First-principles data

With r2SCAN+rVV10, we obtain for the reaction [C2H3O2]* + MoCp2H2 → H* + [C2H3O2]MoH(C5H5)2* (MoCp2H2 = bis(cyclopentadienyl)dihydridomolybdenum) at a full inhibitor layer of acetic acid (bound by AcOH + OH* → C2H3O2* + H2O; 5.4 per nm²) on non-crystalline Al$_2$O$_3$ with 7.2 surface OH groups per square nanometer (1.11 nm² cell) (remark: an unconfirmed saddle; one patch of a glass that a learned potential made; other bonds change too; the reference layer relaxed to a lower form; the slab has a lower form) a Bader atomic charge of the Al atom taking part in the reaction, at the transition state of 2.53 e, a Bader atomic charge of the O atom taking part in the reaction, at the transition state of -1.25 e, a Bader atomic charge of the Mo atom taking part in the reaction, at the transition state of 1.42 e and a Bader atomic charge of the H atom taking part in the reaction, at the transition state of -0.65 e.